DFT results

HfLa2O5 in Pnma by HSE06 → calculated least direct gap 5.32 eV, calculated band gap with spin-orbit coupling 5.31 eV, density 7.19 g/cm³, energy above competing phases 27 meV/atom
ZrMgN2 in I4_1/amd by HSE06 → calculated least direct gap 1.60 eV, calculated band gap with spin-orbit coupling 1.57 eV
SnMgLa2O6 in R-3 by HSE06 → calculated least direct gap 6.16 eV, density 6.68 g/cm³, energy above competing phases 20 meV/atom
1:2 ordered perovskite barium magnesium tantalate by HSE06 → calculated least direct gap 5.06 eV
Mg4Nb2O9 in P-3c1 by HSE06 → calculated least direct gap 5.38 eV, calculated band gap with spin-orbit coupling 5.36 eV, density 4.41 g/cm³, energy above competing phases -21 meV/atom
Ba2HfTiO6 in Fm-3m by HSE06 → calculated least direct gap 3.99 eV, calculated band gap with spin-orbit coupling 3.96 eV; vs expt.: BaHf0.5Ti0.5O3 (alloy, amorphous): optical gap 4.6 eV (film, spectroscopic ellipsometry)
Na2Mn2C12O12·2H2O in P21/c by HSE06 → calculated least direct gap 3.86 eV
Cd4BeTe5 in I-4 by r²SCANh → calculated least direct gap 2.08 eV, density 5.68 g/cm³, energy above competing phases 16 meV/atom